When ordered Sr0.5Ca0.5S2 (P2/c) is calculated with HSEsol, the transverse speed of sound in a polycrystal is 2.547 km/s and the elastic Debye temperature is 294.7 K. When YSc5AlN7 (R3m) (-3% uniaxial strain along [1-100], other dimensions held) is calculated with r²SCAN, the lowest optical phonon at the zone centre (negative if imaginary) is 89.29 cm⁻¹. We ran r2SCAN+D4 on BaMgOPo (P63mc) (+3% biaxial strain in the (0001) plane) and found that its volume is 29.4 Å³/atom. We ran HSE06 on Ga2Al2PSb3 (Fmm2) and found that its energy of formation is -0.32 eV/atom. When Pb3SnS4 (R-3m) is calculated with r²SCAN, the computed smallest direct gap is 0.363 eV. We ran HSE06 on Ca6SnO8 (Fm-3m) (remark: doubtful) and found that its hole mass (harmonic mean over directions) is 2.810 m_e. When 3R-AgAlO2 (-1.6% biaxial strain in the (0001) plane) is calculated with r²SCAN, the computed smallest direct gap is 3.335 eV. When RePt8 (I4/mmm) is calculated with optB86b-vdW+SOC, the density of states within about 0.2 eV of the Fermi level is 1.174 states/eV per atom. We ran rVV10 on NaCd2GaS4 (I-42m) (remark: doubtful: it includes the strain energy of another functional's geometry) and found that its energy of formation is -0.89 eV/atom. We ran rev-vdW-DF2 on Sr3ZnMg3Si2 (P-62m) (on the lattice of Sr3ZnAl3Si2) and found that its density of states within about 0.2 eV of the Fermi level is 0.661 states/eV per atom. We ran rVV10 on SnGe2 (P-3m1) (+1% biaxial strain in the (0001) plane, other dimensions held) and found that its density of states within about 0.2 eV of the Fermi level is 0.071 states/eV per atom. We ran HSE06 on Na3Sr3AsSb2 (P-62m) (at 1.5 GPa) (remark: without LO-TO splitting) and found that its top optical phonon is 213 cm-1.